Calculated properties

Crystal & Space group & Theory & Formation energy per atom [eV/atom] \\
\hline
Sc2C & #166 & r2SCAN meta-GGA & -0.58 \\
Sc24Al40O95S & P1 & r2SCAN meta-GGA & -3.45 \\
Bi4O4S3 & Amm2 & r2SCAN meta-GGA & -0.92 \\
CaAc3 & P63/mmc & DFT (PBEsol) & 0.04 \\
Ca3Pd6Sb5 & Pmmn & r2SCAN meta-GGA & -0.82 \\
Zn2SnO4 & #148 & r²SCAN+rVV10 & -1.66 \\
SrCaLaBiO6 & #7 & HSE06 hybrid DFT & -2.40 \\
MgCd2Te3 & #9 & r2SCAN meta-GGA & -0.73 \\
CaFeReO6 & #7 & HSE06 hybrid DFT & -1.90 \\
GaSnO3 & #162 & r2SCAN meta-GGA & -1.74 \\
Sr3HfSn12O16 & #1 & r2SCAN meta-GGA & -1.75 \\
PdZrF6 & #225 & HSE06 hybrid DFT & -2.98 \\
Sc3S & Cmcm & r²SCAN+rVV10 & -1.02 \\
Ni7RhSi8 & #2 & r2SCAN meta-GGA & -0.52 \\
Sr3Ni7N4 & Immm & r2SCAN meta-GGA & -0.38 \\
Sc5As4S & Immm & r2SCAN meta-GGA & -1.72 \\